gaseous SnMe3Br, name: bromotrimethyltin / G0W0@ωB97X-D3(BJ)//ωB97X-D3(BJ) (remark: not checked against measurements) / binding energy of occupied level 2 (counted from the highest, with levels of like energy grouped) 11.0 eV / binding energy of occupied level 3 (counted from the highest, with levels of like energy grouped) 11.1 eV / binding energy of occupied level 4 (counted from the highest, with levels of like energy grouped) 14.2 eV / binding energy of occupied level 5 (counted from the highest, with levels of like energy grouped) 14.5 eV / binding energy of occupied level 6 (counted from the highest, with levels of like energy grouped) 15.5 eV / binding energy of occupied level 7 (counted from the highest, with levels of like energy grouped) 22.3 eV
gaseous GaF3(OMe2), name: (dimethyl ether)trifluorogallium / G0W0@ωB97X-D3(BJ)//ωB97X-D3(BJ) (remark: not checked against measurements) / binding energy of occupied level 2 (counted from the highest, with levels of like energy grouped) 14.0 eV / binding energy of occupied level 3 (counted from the highest, with levels of like energy grouped) 14.8 eV / binding energy of occupied level 4 (counted from the highest, with levels of like energy grouped) 15.2 eV / binding energy of occupied level 5 (counted from the highest, with levels of like energy grouped) 15.4 eV / binding energy of occupied level 6 (counted from the highest, with levels of like energy grouped) 15.9 eV / binding energy of occupied level 7 (counted from the highest, with levels of like energy grouped) 16.7 eV
gaseous Zn(OtBu)2, name: bis(tert-butoxo)zinc / G0W0@ωB97X-D3(BJ)//ωB97X-D3(BJ) (remark: not checked against measurements) / binding energy of occupied level 2 (counted from the highest, with levels of like energy grouped) 10.1 eV / binding energy of occupied level 3 (counted from the highest, with levels of like energy grouped) 10.5 eV / binding energy of occupied level 4 (counted from the highest, with levels of like energy grouped) 12.4 eV / binding energy of occupied level 5 (counted from the highest, with levels of like energy grouped) 12.9 eV / binding energy of occupied level 6 (counted from the highest, with levels of like energy grouped) 13.0 eV / binding energy of occupied level 7 (counted from the highest, with levels of like energy grouped) 13.2 eV
gaseous TeOBr2, name: dibromooxotellurium / G0W0@ωB97X-D3(BJ)//ωB97X-D3(BJ) (remark: not checked against measurements) / binding energy of occupied level 2 (counted from the highest, with levels of like energy grouped) 10.8 eV / binding energy of occupied level 3 (counted from the highest, with levels of like energy grouped) 11.0 eV / binding energy of occupied level 4 (counted from the highest, with levels of like energy grouped) 11.2 eV / binding energy of occupied level 5 (counted from the highest, with levels of like energy grouped) 11.5 eV / binding energy of occupied level 6 (counted from the highest, with levels of like energy grouped) 11.8 eV / binding energy of occupied level 7 (counted from the highest, with levels of like energy grouped) 13.3 eV
gaseous AlMe2(NCO), name: (isocyanato)dimethylaluminium / G0W0@ωB97X-D3(BJ)//ωB97X-D3(BJ) (remark: not checked against measurements) / binding energy of occupied level 2 (counted from the highest, with levels of like energy grouped) 11.2 eV / binding energy of occupied level 3 (counted from the highest, with levels of like energy grouped) 11.4 eV / binding energy of occupied level 4 (counted from the highest, with levels of like energy grouped) 12.4 eV / binding energy of occupied level 5 (counted from the highest, with levels of like energy grouped) 14.2 eV / binding energy of occupied level 6 (counted from the highest, with levels of like energy grouped) 15.6 eV / binding energy of occupied level 7 (counted from the highest, with levels of like energy grouped) 16.7 eV
gaseous TeF4, name: tellurium tetrafluoride / G0W0@ωB97X-D3(BJ)//ωB97X-D3(BJ) (remark: not checked against measurements) / binding energy of occupied level 2 (counted from the highest, with levels of like energy grouped) 14.8 eV / binding energy of occupied level 3 (counted from the highest, with levels of like energy grouped) 15.2 eV / binding energy of occupied level 4 (counted from the highest, with levels of like energy grouped) 16.3 eV / binding energy of occupied level 5 (counted from the highest, with levels of like energy grouped) 16.9 eV / binding energy of occupied level 6 (counted from the highest, with levels of like energy grouped) 17.7 eV / binding energy of occupied level 7 (counted from the highest, with levels of like energy grouped) 18.3 eV
gaseous ZnMe(dmae), name: (2-dimethylaminoethoxo)(methyl)zinc / G0W0@ωB97X-D3(BJ)//ωB97X-D3(BJ) (remark: not checked against measurements) / binding energy of occupied level 2 (counted from the highest, with levels of like energy grouped) 9.3 eV / binding energy of occupied level 3 (counted from the highest, with levels of like energy grouped) 9.4 eV / binding energy of occupied level 4 (counted from the highest, with levels of like energy grouped) 10.8 eV / binding energy of occupied level 5 (counted from the highest, with levels of like energy grouped) 13.0 eV / binding energy of occupied level 6 (counted from the highest, with levels of like energy grouped) 13.1 eV / binding energy of occupied level 7 (counted from the highest, with levels of like energy grouped) 13.5 eV
gaseous SnClI3, name: chlorotriiodotin / G0W0@ωB97X-D3(BJ)//ωB97X-D3(BJ) (remark: not checked against measurements) / binding energy of occupied level 2 (counted from the highest, with levels of like energy grouped) 10.6 eV / binding energy of occupied level 3 (counted from the highest, with levels of like energy grouped) 11.6 eV / binding energy of occupied level 4 (counted from the highest, with levels of like energy grouped) 12.7 eV / binding energy of occupied level 5 (counted from the highest, with levels of like energy grouped) 13.1 eV / binding energy of occupied level 6 (counted from the highest, with levels of like energy grouped) 16.3 eV / binding energy of occupied level 7 (counted from the highest, with levels of like energy grouped) 21.5 eV
gaseous AlMe3(NH3), name: amminetrimethylaluminium / G0W0@ωB97X-D3(BJ)//ωB97X-D3(BJ) (remark: not checked against measurements) / binding energy of occupied level 2 (counted from the highest, with levels of like energy grouped) 11.3 eV / binding energy of occupied level 3 (counted from the highest, with levels of like energy grouped) 12.9 eV / binding energy of occupied level 4 (counted from the highest, with levels of like energy grouped) 13.2 eV / binding energy of occupied level 5 (counted from the highest, with levels of like energy grouped) 14.9 eV / binding energy of occupied level 6 (counted from the highest, with levels of like energy grouped) 18.6 eV / binding energy of occupied level 7 (counted from the highest, with levels of like energy grouped) 21.1 eV
gaseous ZnMe(StBu), name: (tert-butanethiolato)(methyl)zinc / G0W0@ωB97X-D3(BJ)//ωB97X-D3(BJ) (remark: not checked against measurements) / binding energy of occupied level 2 (counted from the highest, with levels of like energy grouped) 9.5 eV / binding energy of occupied level 3 (counted from the highest, with levels of like energy grouped) 10.8 eV / binding energy of occupied level 4 (counted from the highest, with levels of like energy grouped) 11.5 eV / binding energy of occupied level 5 (counted from the highest, with levels of like energy grouped) 12.2 eV / binding energy of occupied level 6 (counted from the highest, with levels of like energy grouped) 13.3 eV / binding energy of occupied level 7 (counted from the highest, with levels of like energy grouped) 13.7 eV
gaseous SnMe(NMe2)3, name: tris(dimethylamido)(methyl)tin / G0W0@ωB97X-D3(BJ)//ωB97X-D3(BJ) (remark: not checked against measurements) / binding energy of occupied level 2 (counted from the highest, with levels of like energy grouped) 8.0 eV / binding energy of occupied level 3 (counted from the highest, with levels of like energy grouped) 8.7 eV / binding energy of occupied level 4 (counted from the highest, with levels of like energy grouped) 10.7 eV / binding energy of occupied level 5 (counted from the highest, with levels of like energy grouped) 11.1 eV / binding energy of occupied level 6 (counted from the highest, with levels of like energy grouped) 11.3 eV / binding energy of occupied level 7 (counted from the highest, with levels of like energy grouped) 12.8 eV